{"formula": "aqueous [Pt(C3H2O4)(OH)2(H2O)2]", "case": "octahedral, singlet, ligand bound by 2 carboxyl O; ligand, in any protonation state: malonate", "xc": "B3LYP-D4/C-PCM with no outer waters", "shortest bond length from Pt to the ligand's carboxyl O [Å]": 1.976, "longest bond length from Pt to the ligand's carboxyl O [Å]": 2.036, "shortest bond length from Pt to hydroxide [Å]": 1.956, "longest bond length from Pt to hydroxide [Å]": 1.981, "shortest bond length from Pt to water [Å]": 2.069, "longest bond length from Pt to water [Å]": 2.111}